Simulation summary

| Crystal | Symmetry | System | expt. | Theory | Result |
|---|---|---|---|---|---|
| W6Mo | R-3 | ε_biax = +4.5% in the (0001) plane | - | r2SCAN | out-of-plane strain ε⊥ for the (0001) orientation -2.932 % |
| CoAl | R-3m | AFM stacking of FM (11-20) layers | CoAl (Pm-3m): density = 6.04 g/cm³ | PBE | mass density 5.833 g/cc; average nearest-neighbor distance 2.488 Å |
| Pt3NiGeSi3 | Pm | - | - | PBEsol | formation enthalpy -0.6 eV per atom |
| tetragonal SrZrO3 | I4/mcm | -3% uniaxial strain along [110], other dimensions held | - | PBE | strain-induced change in total energy 10.94 meV atom⁻¹; σ (uniaxial, tension positive) -8.479 GPa |